With r2SCAN, we obtain for YScIn14O24 in R3 (NM calculation) a calculated density of 6.90 g cm⁻³ and an energy of cohesion of 4.82 eV atom⁻¹.
Calculations on Li2ZnSiSe4 in Pmn21 with r2SCAN+rVV10 yield a calculated density of 3.94 g cm⁻³, an E_compound − E_competing phases of 11 meV per atom and an energy of cohesion of 3.53 eV atom⁻¹.
Calculations on Zr8C2O in C2/m with r2SCAN yield a calculated density of 6.40 g cm⁻³, an E_compound − E_competing phases of 62 meV per atom, an energy of cohesion of 6.68 eV atom⁻¹ and a density of states at the Fermi level of 0.48 per eV per atom.
With r2SCAN, we obtain for Y2FeB6 in Pbam a calculated density of 5.35 g cm⁻³, an E_compound − E_competing phases of 8 meV per atom, an energy of cohesion of 6.16 eV atom⁻¹ and a density of states at the Fermi level of 0.11 per eV per atom.
With r2SCAN, we obtain for TaS2Br2 in C2/m a calculated density of 5.22 g cm⁻³, an E_compound − E_competing phases of 30 meV per atom and an energy of cohesion of 4.25 eV atom⁻¹.
With r2SCAN+U, we obtain for Ba2NiPtO6 in P21/m a calculated density of 7.19 g cm⁻³.
Calculations on Li7MgCd4GaGe3O16 in P1 with r2SCAN yield a calculated density of 4.69 g cm⁻³, an E_compound − E_competing phases of 23 meV per atom and an energy of cohesion of 4.38 eV atom⁻¹.
Calculations on Ca5Pb2O8 in Immm with r2SCAN yield a calculated density of 5.36 g cm⁻³, an E_compound − E_competing phases of 74 meV per atom and an energy of cohesion of 5.07 eV atom⁻¹.
With r2SCAN, we obtain for HfW2O8 (hafnium tungstate) in C2/m a calculated density of 6.48 g cm⁻³, an E_compound − E_competing phases of 35 meV per atom and an energy of cohesion of 6.78 eV atom⁻¹.
When BaBiO3 (orthorhombic) is measured, the density is 7.88 g/cm³. Calculations on BaBiO3 in P-1 with r2SCAN yield a calculated density of 7.70 g cm⁻³, an E_compound − E_competing phases of 72 meV per atom and an energy of cohesion of 4.49 eV atom⁻¹.
Calculations on GdAg7V8F48 in C2/m with r2SCAN yield a calculated density of 3.79 g cm⁻³, an E_compound − E_competing phases of 23 meV per atom and an energy of cohesion of 4.32 eV atom⁻¹.
With r2SCAN, we obtain for Ta3NbC in C2/m a calculated density of 13.78 g cm⁻³, an E_compound − E_competing phases of 90 meV per atom, an energy of cohesion of 7.87 eV atom⁻¹ and a density of states at the Fermi level of 0.60 per eV per atom.
Calculations on CuV3O9 in C2/c with r2SCAN yield a calculated density of 3.15 g cm⁻³, an E_compound − E_competing phases of 76 meV per atom and an energy of cohesion of 5.41 eV atom⁻¹.
Experiment gives TiSi2 (Fddd) a density of 4.04 g/cm³ (C54). Calculations on C54-titanium disilicide with r2SCAN yield a calculated density of 4.12 g cm⁻³, an E_compound − E_competing phases of 23 meV per atom, an energy of cohesion of 5.20 eV atom⁻¹ and a density of states at the Fermi level of 0.35 per eV per atom.
With r2SCAN, we obtain for Lu3Mg2GaGe2O12 in I41/a a calculated density of 7.12 g cm⁻³, an E_compound − E_competing phases of 38 meV per atom and an energy of cohesion of 5.93 eV atom⁻¹.
With r2SCAN, we obtain for NbRh3Pd2 in R3m a calculated density of 11.63 g cm⁻³, an E_compound − E_competing phases of 34 meV per atom, an energy of cohesion of 5.53 eV atom⁻¹ and a density of states at the Fermi level of 0.78 per eV per atom.